r2SCAN+rVV10 with HSE06 band edges gives the monoclinic ZnAs2(100)/tetragonal BaWO4(001) heterointerface a valence-band edge of ZnAs2 above that of BaWO4 of 4.54 eV and a conduction-band edge of ZnAs2 above that of BaWO4 of -0.80 eV. r2SCAN+rVV10 predicts that P42/mnm MoO2(101) on R-3 CaPdF6(01-12) has a minimum interfacial distance of 1.85 Å and an interface dipole potential step ΔV of -3.57 eV. r2SCAN+rVV10 predicts that hexagonal Hf2S(0001)/rhombohedral In5Cl9(10-11) (remark: this method failed a lab check: work of separation) has a work of separation of 2.00 J m⁻². HSE06 with r2SCAN's spin-orbit shift predicts that SnSe2 on ZrNBr has a calculated energy gap of ZrNBr of 2.579 eV and a calculated energy gap of SnSe2 of 1.452 eV. r2SCAN with hybrid band edges predicts that a-ErYO3 in contact with GaN (remark: a learned potential made the glass; this method failed a lab check: barrier for electrons; 4f levels left out) has an electron tunneling barrier of 1.247 eV. r2SCAN with HSE06 band edges gives C49-TiSi2 on Si(110), with segregated Te (remark: this method failed its lab check) an n-SBH of 0.21 eV and a p-SBH of 0.91 eV. r2SCAN+rVV10 predicts that Rh(111) on Ga2O3(0001) (corundum structure) has an interfacial distance of 2.01 Å. r2SCAN+rVV10 predicts that monoclinic Pd5B2(100)/orthorhombic BaPd(010) has a work of separation of 2.03 J m⁻², a minimum interfacial distance of 2.67 Å and a junction contact potential of 2.10 eV. r2SCAN+rVV10 predicts that La(111)/Ta-ended Ta2N(10−11) (ε-Fe2N type) (remark: this method failed its lab check) has a work of separation of 3.50 J m⁻², a min(W_sep, 2γ_metal) of 1.70 J m⁻² and a contact angle of 0 degrees. r2SCAN+rVV10 gives cubic NiAl(111)/orthorhombic TaVO5(010) (remark: this method failed a lab check: work of separation) a work of separation of 1.62 J m⁻². dielectric-dependent PBE0 gives a-Zn0.6Al0.4O1.2 in contact with GaN (remark: a learned potential made the glass) a calculated Eg,ins of 4.736 eV. r2SCAN gives Te in place of Si at the interface of NiSi2(001) on Si(001) (0.84×10¹⁴ per cm²) (remark: the Fermi level reaches a band edge; an idealized interface; this method failed its lab check) a change in the conduction-band Schottky barrier with dopant segregation (doped − undoped) of -0.24 eV. r2SCAN with hybrid band edges predicts that a-Sm0.6Hf0.4O1.7 in contact with 4H-SiC (remark: a learned potential made the glass; this method failed a lab check: barrier for electrons; 4f levels left out) has an electron tunneling barrier of 0.458 eV. r2SCAN with HSE06 band edges gives Pd on amorphous HfO2 (remark: a learned potential made the glass; doubtful) a p-SBH of 2.933 eV. r2SCAN+rVV10 predicts that Pbcn FeAl3Si2(001) on P4/mmm BaNb4O6(001) has a work of separation of 2.27 J m⁻², a minimum interfacial distance of 1.77 Å and a junction contact potential of 3.57 eV. r2SCAN predicts that the amorphous-SiO2/mostly crystalline HfO2 interface with an oxide layer of Li at a dose of 3.6×10¹⁴ cations per cm² (remark: a learned potential made the glass; this method failed its lab check) has a Vth change of -0.721 V, an added thickness of 0.478 Å and a per-cation energy referenced to the corresponding crystalline oxide of -0.638 eV. r2SCAN+rVV10 predicts that orthorhombic PdS2(001)/orthorhombic SiSe2(010) has a work of separation of 0.22 J m⁻², a minimum interfacial distance of 3.38 Å and an interface dipole potential step ΔV of 0.08 eV. r2SCAN+rVV10 with HSE06 band edges predicts that the orthorhombic PtSi(101)/cubic LaAlO3(110) contact (remark: this method failed a lab check: a barrier's change between two metals on one substrate) has an n-SBH of 1.20 eV and a p-SBH of 3.67 eV. r2SCAN+rVV10 with HSE06 band edges gives P3121 GaAsO4(01-12) on Pca21 HfO2(110) a valence-band edge of GaAsO4 above that of HfO2 of -1.09 eV and a conduction-band edge of GaAsO4 above that of HfO2 of -1.82 eV. r2SCAN with HSE06 band edges predicts that CdTe(110) contacted by Ta (remark: this method failed a lab check: a barrier's change between two contacts on one III–V crystal; this method failed a lab check: a barrier's change between two nitrides or other such compounds on Si or Ge) has an n-SBH of -0.16 eV and a p-SBH of 1.40 eV. r2SCAN+rVV10 with HSE06 band edges gives monolayer WSi2N4 on Sb(01-12) (remark: this method failed a lab check: a barrier's change between two contacts, against spectra) an n-SBH of 1.049 eV and a p-SBH of 1.645 eV. r2SCAN+rVV10 with HSE06 band edges gives monolayer SnS on ZrSiS (remark: this method failed a lab check: a barrier's change between two contacts, against spectra) an n-SBH of 1.608 eV and a p-SBH of 0.529 eV. r2SCAN with HSE06 band edges gives the a-ZrO2/Tc3Ti interface (remark: a learned potential made the glass; doubtful) a p-SBH of 3.829 eV. r2SCAN gives the a-HfO2/crystalline Os3Ti interface (remark: a learned potential made the glass) a work function of the separated electrode of 4.252 eV and an unrelaxed work of separation of 3.232 J m⁻².